DFT results

HfO₂ [Pca2₁], O–Zr defect pair (Oᵢ–Zr_{Hf}), charge -1, spin 1/2, about C1 symmetry, nucleus: O with 3 Hf at 2.05 to 2.15 Å, 2.48 Å from the atom with the most spin | r2SCAN on HSE06 geometries (remark: this charge is never the stable one; the electron may be partly the host's own) | quadrupolar coupling constant χ of oxygen-17: 1.79 MHz | net unpaired spin inside the atomic Voronoi polyhedron: 0.035 electrons